Cu [Fm-3m], H-S pair (interstitial H and S on Cu's site), 108-site supercell, 3.19 Å apart, sharing 3 host neighbours, H beside 6 Cu by PBEsol on rescaled r2SCAN geometries (remark: not checked against measurements) => E_bind (> 0 attractive, < 0 repulsive) 0.007 eV
non-crystalline SiO2 with 4.1 surface OH per nm², reaction O-H* + O-Hf(OH)3* → (O)2Hf(OH)2* + H2O (condensation; following O-H* + HfCl4 → O-HfCl3* + HCl and then O-HfCl3* + H2O → O-HfCl2(OH)* + HCl and then O-HfCl2(OH)* + H2O → O-HfCl(OH)2* + HCl and then O-HfCl(OH)2* + H2O → O-Hf(OH)3* + HCl; the grafted Hf is bonded to one O and one OH of the surface), surface cell area 1.45 nm² by r2SCAN+rVV10 (remark: may be largely strain; one patch of a glass that a learned potential made) => change in the reaction energy on including ZPE, with the products fully separated -0.10 eV
adlayer of TiCp on Si-terminated C54-TiSi2(111), 1.82 nm² surface supercell by RPBE//rev-vdW-DF2 (remark: not checked against measurements) => ΔEf per adsorbate at 3.9 nm^-2 vs. Ti(s), CH4(g), H2(g), mean 5.44 eV
SiF2I2* → SiFI2* + F* on Co/Si-terminated CoSi(100) by harmonic transition-state theory on optB88-vdW//rev-vdW-DF2 (remark: the same calculation in rev-vdW-DF2 missed its lab check on barriers; only an estimate, as no saddle converged) => lg(k_fwd/s⁻¹) at 200 °C 7.2, lg(k_fwd/s⁻¹) at 300 °C 8.2, lg(k_fwd/s⁻¹) at 400 °C 8.9, 300 °C reverse rate constant per site at unit coverages, log10(k/s⁻¹) -1.4, common logarithm of the reaction probability per molecule striking the surface from the gas at 300 °C 0.0
IrAl(110) slab with one P atom substituted at the Al site 2.2 Å below its Al/Ir-terminated surface by BEEF-vdW on rescaled rev-vdW-DF2 geometries (remark: the same calculation in rev-vdW-DF2 missed its lab check on pure metals) => substitution energy of P for Al (P referenced to gas-phase PH3 minus 3/2 H2, Al to solid Al) 1.87 eV, energy of segregation from the corresponding site 4.4 Å deep to this site (negative if favorable) -0.76 eV
pristine α-Al2O3(0001), surface Al atom (bonded to 3 O, and to Cl of the adsorbate; 0.3 Å above the adsorbate-free surface's top heavy atom; one of 3 alike) beside intact adsorbed TaCl5, adsorption density 0.73 nm⁻² by r2SCAN+rVV10 => shortest Al-O bond distance 1.70 angstrom, length of the longest aluminum–oxygen bond 1.80 angstrom, surface–adsorbate Al–Cl bond length 2.23 angstrom
gas-phase reaction CH2C(OH)CHCO → CH2CCCO + H2O by rev-vdW-DF2//PBE0-D3(BJ) (remark: not checked against measurements) => molar enthalpy of reaction at 298 K 115.5 kJ mol⁻¹
N dangling bond (backed by three Ga) near the interface of Al2O3 on GaN(0001), 1.1 Å into the GaN from interface 2, the N face, (000-1), of GaN against Al2O3, total charge 0, reaction: N-H → bare N + H on a nearby anion by RPBE (remark: one path at one site in one model; no saddle lies above both ends; not checked against measurements) => energy barrier from the initial state to the transition state 2.01 eV
RuOF4 + CH3OH → Ru(CH3O)(OH)F4 (addition, gas phase) by r2SCAN-D4//ωB97X-D3(BJ) (remark: not checked against measurements; spin-contaminated) => ΔH‡(298 K) relative to separated reactants on the triplet surface 48.3 kJ mol⁻¹
bare a-InGaZnO4 surface, reacted SiMe3Cl (split into C3H9Si (on O) and Cl (on Zn)), adsorption density 0.86 nm⁻² by r2SCAN on r2SCAN+rVV10 geometries (remark: one small patch, and a learned potential made the glass; other products may be lower) => E_vac(with adsorbate) − E_vac(without adsorbate) -0.72 eV
(001) germanium with a nitrided GeO2 dielectric, mean line of the regular Ge atoms inside the amorphous GeO2 in a stack by PBEsol ΔSCF on HSE06 geometries (remark: one small model of the interface; includes this model's interface dipole) => difference of the Ge 2p binding energy from that of gaseous GeH4 (the solid's counted from the valence band maximum of Ge, and the gas's from the vacuum level) -5.12 eV
H-terminated Si(111) (one H per top-layer Si atom), O atom (in H2O4Ru; bonded to Ru, and to 2 Si of the surface; one of 2 alike) of reacted RuO4 (split into Ru (on Si), 2 × OH (with H from the slab, on Si) and 2 × O (on Si)), adsorption density 0.87 nm⁻² by r2SCAN+rVV10 (remark: other products may be lower) => interatomic distance between bonded O and Ru atoms 2.19 angstrom, shortest adsorbate–surface O–Si distance 1.68 angstrom, distance from O to the farthest surface Si atom bonded to it 1.69 angstrom, height relative to the topmost heavy atom of the surface before adsorption 0.4 angstrom
gaseous AlC5ClH12O, the monomer of Al2(OtBu)2(Me)2Cl2, from the crystal with space group P21/c, 2 formula units per primitive cell, hypothetical packing copied from the Ga analogue by rev-vdW-DF2 => permanent dipole moment 1.27 D
*SiHCl3 → *SiHCl2 + *Cl on NbSi2(10-12) (Si-terminated) by optB88-vdW//rev-vdW-DF2 (remark: the same calculation in rev-vdW-DF2 missed its lab check; the path may rise further; only an estimate, as no saddle converged) => forward barrier Ea,fwd, referenced to the adsorbed reactant 0.14 eV, apparent activation barrier, referenced to the gas-phase reactant -0.37 eV
polar orthorhombic (Pca21) HfO2 with uncompensated vacancies on 1.56% of the O sites, (111) film at +2% biaxial strain, Hf32O63 cell, single domain, axis 1 the long one and 3 along the polarization as counted from fluorite by r2SCAN (remark: not checked against measurements) => piezoelectric coefficient e33 -1.54 C/m², piezoelectric coefficient e31 -2.80 C/m², piezoelectric coefficient e32 -1.73 C/m², piezoelectric coefficient e15 -0.50 C/m², piezoelectric coefficient e24 0.60 C/m²
beta-Ga2O3 [C2/m], interstitial N, charge 0, spin 1/2, about C1 symmetry, nucleus: Ga with 6 O at 1.90 to 2.07 Å, 2.72 Å from the atom with the most spin by HSE06 => ⁶⁹Ga nuclear quadrupole coupling eQV_zz/h -13.2 MHz, EFG asymmetry parameter η 0.18, Voronoi spin population of the atom 0.012 electrons, site-projected net spin of s character (PAW sphere) 0.007 electrons, Np↑ − Np↓ in the atom's PAW sphere 0.008 electrons, d-orbital spin population in the atom's PAW sphere 0.004 electrons
4H-SiC, Mg_i diffusion, path: the lowest for long-range travel within one plane, charge +2 by r2SCAN (remark: not checked against measurements) => lowest eigenvalue of the saddle-point elastic dipole tensor relative to the orientation-averaged ground state (positive for lattice expansion) -5.8 eV, intermediate principal value of the saddle-point elastic dipole tensor relative to the orientation-averaged ground state (positive = expansive) 0.0 eV, largest eigenvalue of ΔPij = Pij(saddle) − ⟨Pij(ground state)⟩ averaged over orientations (positive for lattice expansion) 22.4 eV
neutral Sc atom interacting with a neutral Y atom in vacuum, lowest-lying state found, taken as positive with the positive pole at Y by scalar-relativistic r2SCAN => net electric dipole at a pair distance of 1.2 Å 0.25 D, net electric dipole at a pair distance of 1.3 Å 0.19 D, net electric dipole at a pair distance of 1.4 Å 0.10 D, net electric dipole at a pair distance of 1.5 Å 0.06 D, net electric dipole at a pair distance of 1.6 Å 0.11 D, net electric dipole at a pair distance of 1.8 Å -0.37 D
GaAs (F-43m) with Cd on 3.12% of the Ga sites (6.9×10²⁰ cm⁻³), periodic array of neutral dopants, at the undoped r2SCAN lattice by r2SCAN (remark: not checked against measurements) => SOC correction to EV − EF in a rigid-band model of the pristine host at equal hole density 0.097 eV
gas-phase reaction Al(CH3CH(CH3)O)Cl2 → Al(CH3CHO)Cl2 + CH3 by a collision-limit estimate on CCSD(T)//PBE0-D3(BJ) with Lindemann falloff (remark: not checked against measurements) => log10 of the upper limit to the rate constant in s⁻¹ at 300 °C in 100 Pa of N2 -13.9
amorphous silicon oxycarbide with 9% C and no H (modelled as Si42C10O64), reaction Si-C + HF → Si-F + H-C of one molecule with one Si-C bond, at one 1.89 Å bond picked as typical, with the attacked Si bonded to 3 O and 1 C, and the leaving C to 4 Si at angles of 107°, 114° and 117° to the bond, at the transition state by r2SCAN+rVV10 (remark: the glass is a bond-switching model) => imaginary vibrational frequency with the remaining glass atoms frozen 489 cm^-1, d(Si–C) between the attacked and leaving atoms 2.15 angstrom, Si–F distance (attacked atom to the molecule's F) 2.05 angstrom, distance between the attacking molecule's fluorine and the transferring hydrogen 1.25 angstrom, interatomic distance between the departing C and the migrating H 1.29 angstrom
AlH(CH3)Br(ads) → AlHBr(ads) + CH3(ads) on mixed-terminated (Al/Sc) Al3Sc(111) by harmonic transition-state theory on optB88-vdW//rev-vdW-DF2 (remark: the same calculation in rev-vdW-DF2 missed its lab check on barriers) => lg(k_fwd/s⁻¹) at 200 °C 4.0, lg(k_fwd/s⁻¹) at 300 °C 5.4, lg(k_fwd/s⁻¹) at 400 °C 6.4, 300 °C reverse rate constant per site at unit coverages, log10(k/s⁻¹) 7.5, common logarithm of the reaction probability per molecule striking the surface from the gas at 300 °C 0.0
O dangling bond (backed by one Si) near the interface of SiO2 on Si0.75Ge0.25(001) strained to Si, z = 5.4 Å into amorphous SiO2, with z = 0 at interface 1 by HSE06 (remark: one site in one model) => net spin magnetic moment in charge state -1 0.00 μ_B, length of the shortest bond formed by the O atom, with Si, charge state -1 1.532 angstrom, IAO charge of the O atom, charge state -1 -1.06 e
β-Si3N4 [P63/m], indium substitutional on silicon, 1E20 defects/cm3 of charge -3, In shifted off its lattice site (interstitial-like, adjacent vacancy), no phonon scattering by carriers, direction-averaged by PBEsol (partly with r2SCAN force constants) + T-matrix and Boltzmann transport (remark: the same calculation in r2SCAN missed its lab check on dopants that give free carriers; this method makes the pure crystal's conductivity far too high) => LTC at 300 K with the defect modelled solely by its mass difference ΔM 74.5 W m-1 K-1